Compound, Space group, Case, Theory, Remark, Surface energy [J/m²], measured
(11-20)-oriented hexagonal ScTlS2 surface, "P6_3/mmc, No. 194", 3.7 Å film, GGA-PBEsol, -, 0.47, -
(001)-oriented ε-iron monosilicide surface, -, 11.0 Å film, optB86b-vdW, doubtful: it includes the strain energy of another functional's geometry, 2.75, -
NaReO4, I41/a, "(001) surface, 8.7 Å film", optB88-vdW, doubtful: it includes the strain energy of another functional's geometry, 0.36, -
(311)-oriented silver surface, -, 12.5 Å film, DFT-LDA, doubtful: it includes the strain energy of another functional's geometry, 1.30, Ag (Fm-3m): mean surface energy 1.13 J/m² (solid-vapor)
(0001)-oriented corundum-type indium oxide surface, "R-3c, No. 167", 12.1 Å film, GGA-PBEsol, -, 1.22, -
(110)-oriented tetragonal TiRuO4 surface, "I4_1md, No. 109", 9.3 Å film, r2SCAN meta-GGA, doubtful: it includes the strain energy of another functional's geometry, 1.46, -
(11-20)-oriented trigonal ordered Cd0.5Zn0.5S0.5Se0.5 surface, "P3m1, No. 156", 4.0 Å film, GGA-PBEsol, -, 0.32, -
(11-20)-oriented rhombohedral PdPtTe2 surface, "R3m, No. 160", 6.0 Å film, GGA-PBEsol, -, 0.61, -